DFT results

1. hydroxylated α-Al2O3(1-102), with 4.1 terminal OH and 4.1 bridging OH per nm², after adsorbing 6.6 HCl per nm², 1.22 nm² slab cell: r2SCAN+rVV10 (remark: a rebuilt layer, which a real surface needn't reach; the starting surface has a lower form) mean Bader charge before the modification (lifted surface Al bonded to 3 Cl of the added atoms) 2.58 e, mean Bader charge after the modification (lifted surface Al bonded to 3 Cl of the added atoms) 2.50 e
2. fluorinated bixbyite Y$_2$O$_3$(111) (3.1 bridging F/nm²) after adsorption of 4.1 HF/nm², 1.94 nm² slab cell: r2SCAN+rVV10 (remark: a rebuilt layer, which a real surface needn't reach) mean Bader charge before the modification (surface O bonded to 1 H of the added atoms) -1.46 e, mean Bader charge after the modification (surface O bonded to 1 H of the added atoms) -1.36 e, mean length of the intact back bonds to Y before the modification (surface O bonded to 1 H of the added atoms) 2.223 Å, mean length of the intact back bonds to Y after the modification (surface O bonded to 1 H of the added atoms) 2.453 Å
3. initially unpassivated InP(110) with iodine adsorbed to an areal density of 10.9 atoms/nm², 1.47 nm² slab cell: r2SCAN+rVV10 (remark: a rebuilt layer, which a real surface needn't reach) mean Bader charge before the modification (lifted surface P bonded to 1 I of the added atoms) -0.82 e, mean Bader charge after the modification (lifted surface P bonded to 1 I of the added atoms) -0.10 e, mean length of the intact back bonds to In before the modification (lifted surface P bonded to 1 I of the added atoms) 2.509 Å, mean length of the intact back bonds to In after the modification (lifted surface P bonded to 1 I of the added atoms) 2.553 Å
4. reconstructed clean β-Ga$_2$O$_3$(010) surface after adsorption of 20.4 H/nm², 1.37 nm² slab cell: r2SCAN+rVV10 (remark: a rebuilt layer, which a real surface needn't reach) mean Bader charge before the modification (lifted surface Ga bonded to 3 H of the added atoms) 1.95 e, mean Bader charge after the modification (lifted surface Ga bonded to 3 H of the added atoms) 1.26 e, mean length of the intact back bonds to O before the modification (lifted surface Ga bonded to 3 H of the added atoms) 2.077 Å, mean length of the intact back bonds to O after the modification (lifted surface Ga bonded to 3 H of the added atoms) 1.975 Å
5. Ge(111), with one H on each top Ge atom, after replacing 2.4 H per nm² by Br, 1.25 nm² cell: r2SCAN+rVV10 mean Bader charge before the modification (surface Ge bonded to 1 Br of the added atoms) 0.31 e, mean Bader charge after the modification (surface Ge bonded to 1 Br of the added atoms) 0.37 e, mean length of the intact back bonds to Ge before the modification (surface Ge bonded to 1 Br of the added atoms) 2.438 Å, mean length of the intact back bonds to Ge after the modification (surface Ge bonded to 1 Br of the added atoms) 2.441 Å
6. initially bare β-Si3N4(10-10), after adsorbing 4.5 H per nm², 1.32 nm² cell: r2SCAN+rVV10 (remark: a rebuilt layer, which a real surface needn't reach) mean Bader charge before the modification (surface Si bonded to 1 H of the added atoms) 3.12 e, mean Bader charge after the modification (surface Si bonded to 1 H of the added atoms) 3.13 e, mean length of the intact back bonds to N before the modification (surface Si bonded to 1 H of the added atoms) 1.644 Å, mean length of the intact back bonds to N after the modification (surface Si bonded to 1 H of the added atoms) 1.730 Å
7. initially bare GaAs(110), after adsorbing 4.4 H per nm², 1.35 nm² cell: r2SCAN+rVV10 mean Bader charge before the modification (surface Ga bonded to 1 H of the added atoms) 0.68 e, mean Bader charge after the modification (surface Ga bonded to 1 H of the added atoms) 0.89 e, mean length of the intact back bonds to As before the modification (surface Ga bonded to 1 H of the added atoms) 2.416 Å, mean length of the intact back bonds to As after the modification (surface Ga bonded to 1 H of the added atoms) 2.454 Å
8. initially bare rutile SnO2(110), after adsorbing 3.1 HF per nm², 1.29 nm² cell: r2SCAN+rVV10 (remark: sensitive to the slab's thickness) mean Bader charge before the modification (surface Sn bonded to 1 F of the added atoms) 2.53 e, mean Bader charge after the modification (surface Sn bonded to 1 F of the added atoms) 2.64 e, mean length of the intact back bonds to O before the modification (surface Sn bonded to 1 F of the added atoms) 2.035 Å, mean length of the intact back bonds to O after the modification (surface Sn bonded to 1 F of the added atoms) 2.078 Å